[MACE-MPA-0 (machine-learned potential)] ZrAu2Zn (P4/mmm, tetragonal): B_0 = 119 GPa